DFT results

1. monoclinic ZrO2 (space group P21/c), Cl on O's site next to Nb on Zr's site, charge -1, spin 1/2, on the O site with 3 Zr at a mean 2.09 Å, about C1 symmetry, nucleus: Cl with 1 Nb at 2.39 Å, 2 Zr at 2.45 to 2.61 Å and 3 O at 2.64 to 2.72 Å, part of the defect, 2.39 Å from the atom with the most spin: DD-PBE0 on HSE06 geometries ³⁵Cl quadrupole coupling constant 11.4 MHz, Voronoi spin population of the atom 0.027 electrons